Simulation summary

formula & method & remark & result \\
\hline
HF/trifluoroacetic acid at 185 °C and 3000 Pa & PySCF (B3LYP, small basis) & the pressure is the additive's, beside 1,000 Pa of HF & helper's share of the nitride's rate 0.97; helper's saddle energy on oxide 0.11 eV; log10 of the nitride's etch rate in nm/min -1.20; log10 of the selectivity for nitride 4.10 \\
HF with O=C(O)C(F)(F)Cl at 170 °C and 15000 Pa & B3LYP-D3(BJ) saddle energies with OrbMol vibrations in Eyring rates & the pressure is the additive's, beside 1,000 Pa of HF & helper's share of the nitride's rate 1; log10 of the nitride's etch rate in nm/min -0.48; log10 of the selectivity for nitride 6.82 \\